Calculated properties

With HSE06 on r²SCAN geometries, we obtain for a Ga atom (neighbours O at 1.80, 1.82, 1.84 and 1.88 Å; nearest metal Ga at 3.01 Å; 4.89 Å from the defect) at an O vacancy (charge +1; the missing O was bonded to 3 Ga; nearest metals Ga at 1.8 Å, Ga at 2.1 Å, Ga at 2.6 Å, Ga at 3.1 Å and Ga at 3.1 Å) in amorphous gallium-zinc oxide (5:1 Ga:Zn) (remark: a learned potential made the glass; this form is never the stable one in HSE06) a site-projected s spin magnetisation (PAW sphere) of 0.001 electrons, a p spin population ρp inside the atom's PAW sphere of 0.001 electrons and a local d spin magnetization in the PAW sphere of 0.001 electrons.